First-principles data

Q: What does hybrid DFT (HSE06) give for a titanium–zirconium defect pair (Ti<sub>Hf</sub>–Zr<sub>Hf</sub>) in monoclinic hafnium(IV) oxide (charge +1, spin 1/2, about C1 symmetry, nucleus: O with 3 Hf at 2.03 to 2.19 Å, 2.76 Å from the atom with the most spin)?
A: The isotropic part of the ¹⁷O hyperfine tensor is -7.39 MHz, the A<sub>dip</sub>(¹⁷O) (A∥ = A<sub>iso</sub> + 2A_dip) is -7.08 MHz, the Voronoi spin population of the atom is 0.039 electrons, the PAW-sphere s spin population of the atom is 0.001 electrons and the N<sub>p</sub>↑ − N<sub>p</sub>↓ in the atom's PAW sphere is 0.036 electrons.